1. tetragonal yttrium dicarbide (space group I4/mmm): AM05 density of electronic states g(E) within roughly 0.4 eV on either side of the Fermi level 0.258 states/eV per atom
2. tetragonal YFe2GeP (space group I4mm), (1 0 0) face, 3.9 Å thick film: PBEsol+SOC net magnetic moment μ 0.40 μB per atom